First-principles data

r²SCAN+U run on yttrium tantalum molybdenum oxide (Y₁₆TaMo₁₅O₄₈) [P1̄, triclinic], (011̄) slab finished: surface energy γ = 1.4 J/m^2